Simulation summary

With derived from a search for surface states (r2SCAN), we obtain for ZnAl2GeN4 in I-42m (remark: may differ on a face or cut of like energy) a bulk bandgap retention at the surface with a semilocal functional of 72 %.
With r2SCAN, we obtain for CuAuSn in No. 194 a volume of 18 Å³ per atom.
With r2SCAN, we obtain for Ag3PS4 in No. 31 a conduction-band effective mass of 0.25 m_e.
With r2SCAN, we obtain for Y6TcBi2 in P-62m a net magnetic moment μ of 0.0 μB per atom.